First-principles data

formula	space group	case	lab value	functional	remark	result
lone sodium adatom on suspended monolayer 1H-MoSe2 with a molybdenum monovacancy	-	-	-	HSE06+rVV10 on r²SCAN+rVV10 geometries	not checked against measurements; leaving the opening costs more	through-sheet diffusion barrier from where the atom lands 0.69 eV; penetration barrier through the sheet from the most stable site 0.97 eV
cobalt silicide CoSi2	Fm-3m, No. 225	fluorite-type structure, under a constant hydrostatic pressure of 8 GPa	CoSi2 (Fm-3m) at ambient pressure: a = 5.365 Å (300 K)	PBEsol	-	lattice parameter along the a axis 5.248 Å
(0001)-oriented wurtzite GaN between short-circuited oxygen-terminated IrO2(101) electrodes	-	8 cation planes thick, rutile IrO2 strained to fit the film, single domain, planes counted from the interface that the polarization points away from	-	r²SCAN+rVV10	not checked against measurements; the electrode is strained by up to 5.6%; an interface reacted	average Bader charge of the cations in cation plane 1 1.61 e; average Bader charge of the cations in cation plane 2 1.61 e; average Bader charge of the cations in cation plane 3 1.62 e; average Bader charge of the cations in cation plane 4 1.62 e; average Bader charge of the cations in cation plane 5 1.62 e; average Bader charge of the cations in cation plane 6 1.62 e
Ru (0001), bare	-	reaction Ru(chd)(CO)3 → Ru(chd)(CO)2* + CO* (Ru(chd)(CO)3 = tricarbonyl(1,3-cyclohexadiene)ruthenium) at a full inhibitor layer of butanethiol (bound by BuSH → C4H9S* + ½ H2; 5.7 per nm²), 1.57 nm² supercell	-	optB88-vdW//r²SCAN+rVV10	not checked against measurements; a spectator ligand has slipped on or left its metal; the inhibitors move aside, over an unknown barrier	E(adsorbed products) − E(separated reactants) 1.17 eV
gas-phase reaction BiI2⁻ → BiI + I⁻	-	-	-	ωB97M-V//ωB97X-D3(BJ)	not checked against measurements	ΔE_diss(0 K) 1.28 eV
a free-standing (001) film of 8 cation layers cut from polar orthorhombic (Pca21) Hf0.5Zr0.5O2	-	polar axis c, Hf and Zr in alternate planes, 1×2 cell, with 1 × (O²⁻ added on the positive face and O²⁻ taken off on the negative face) per 53 Å² cell	-	PBEsol on r²SCAN+rVV10 geometries	not checked against measurements	surface energy (mean of both faces) 1.86 J/m2; E_rel (reference: bulk monoclinic P21/c) 439.5 meV per cation; energy of the parent bulk crystal relative to the bulk monoclinic (P21/c) phase 55.8 meV per cation; vacuum level on the side the polarization points toward minus that on the opposite side -0.41 eV
Ni	Fm-3m, No. 225	(111)[11-2] shear loading, all other σij = 0	-	PBEsol	-	d_min(Ni–Ni) at peak stress (neighbor pairs of the unstrained lattice) 2.41 Å; longest Ni–Ni bond length at peak stress (bonds as defined in the unstrained crystal) 2.62 Å
first intermediate in the aqueous cleavage of the Ge-O bond of Ge(OH)3-OSiH3 (a cluster model of SiGe's oxide) by HF with H3O⁺	-	3 further explicit waters, etchant at 1 mol/L, its parts already together, associative path; at this point: adduct	-	B3LYP-D4/C-PCM	-	Ge–O distance to the leaving group 1.861 Å; germanium–fluorine distance in the new bond 1.876 Å; angle subtended at the central atom by the added group and the leaving group 179 degrees